formula	space group	case	functional	remark	result
NaPuCO5	P63/mmc	-	MVS	-	net magnetization 0.37 μ_B/atom
SnS₂	-	two-dimensional structure, -1.2% equibiaxial in-plane strain	DFT-PBEsol	-	ionization potential (IP) 6.63 eV
Ni₄PdTi	F-43m, no. 216	+2.4% strain applied along the [001] axis	EAM (force field)	-	energy difference ΔE with respect to the unstrained lattice 3.205 meV/atom; longitudinal stress in uniaxial tension (+) or compression (−) 3.297 GPa
NiPt₄Fe₅	Pmmm, no. 47	under biaxial strain of +2.4% in the (001) plane	hybrid DFT (HSE06)	-	electronic density of states near the Fermi level (within about 0.2 eV) 0.368 states/eV per atom; degree of spin polarisation around EF -47.39 %; largest single-site spin moment (m_max) 3.537 μB
Sn₃P₄	P-43m, no. 215	under biaxial strain of +1.6% in the (111) plane	PET-OMAD-S+D3(BJ) (machine-learned potential)	-	energy difference ΔE with respect to the unstrained lattice 3.591 meV/atom; avg. in-plane stress (+ = tension) 1.528 GPa
IrCo₃Fe₂Ti₆	I4mm, no. 107	under biaxial strain of -4.5% in the (110) plane	DFT-PBEsol	-	net magnetization 0.04 μ_B/atom
CoCeSb₂	P4/nmm, no. 129	under biaxial strain of -1.6% in the (110) plane	DFT-PBEsol	-	net magnetization 0.21 μ_B/atom
FeNb2S6	Cm	+1.6% uniaxial strain along [010]	r²SCAN+D3(BJ)	-	atomic volume 18.3 A^3/atom
ZnPdRuMg₂	Imm2, no. 44	-	MACE-MPA-0 (machine-learned potential)	doubtful: it relaxed to a cell whose proportions differ from the given one's by over 8%	incompressibility 77 GPa
In₄NPSb₂	R3m, no. 160	under biaxial strain of +1.5% in the (0001) plane	DFT (LDA)	-	electronic density of states near the Fermi level (within about 0.2 eV) 0.138 states/eV per atom; energy difference ΔE with respect to the unstrained lattice 3.449 meV/atom; avg. in-plane stress (+ = tension) 1.398 GPa
Mo₂Ru₂Nb₃	R-3m, no. 166	-	DFT (r2SCAN)	-	electronic density of states near the Fermi level (within about 0.2 eV) 0.866 states/eV per atom
Ga4Al2As3Sb3	P3m1	-	PET-OMAD-S (machine-learned potential)	-	VRH shear modulus G 30.17 GPa; VRH Young's modulus 76.44 GPa; c11 98.06 GPa; c12 33.70 GPa; c13 29.41 GPa; c33 110.8 GPa
As₂S₃	P-1, no. 2	under biaxial strain of +2% in the (001) plane	rev-vdW-DF2	-	effective mass of electrons 0.67 m_e
PbGe₁₄Si	P3m1, no. 156	-	GFN1-xTB (tight binding)	-	computed band gap Eg 0.00 eV
L12 TiPd3	Pm-3m	-	DFT (r2SCAN)	-	electronic density of states near the Fermi level (within about 0.2 eV) 0.501 states/eV per atom; Fermi velocity averaged over the Fermi surface 2.273 10⁵ m/s
Ca2SnPbAsP	P4mm	-	DFT-PBEsol	-	atomic volume 26.5 A^3/atom